Calculated properties

When Na migration by the vacancy mechanism in Mo2C in Pbcn (on Mo's site, paired with a vacancy of Mo, axes a < c < b) is calculated with DFT-r2SCAN, the Bader charge of Na (in the lowest state) is 0.79 e, the magnetic moment of Na (in the lowest state) is 0 μB, the relaxation volume (in the lowest state) is -3.3 Å³, the shortest Na-C distance (in the lowest state) is 2.48 Å and the shortest Na-Mo distance (in the lowest state) is 2.70 Å. We ran DFT-r2SCAN on sodium diffusion by exchange with a vacancy in Sc-Al compound ScAl in Pm-3m, No. 221 (on the Sc sublattice, in a pair with one Sc vacancy) and found that its Bader charge of Na (at the transition state) is 0.75 e, its magnetic moment of Na (at the transition state) is 0 μB, its relaxation volume (at the transition state) is 2.4 Å³, its shortest Na-Al distance (at the transition state) is 2.88 Å and its shortest Na-Sc distance (at the transition state) is 3.14 Å.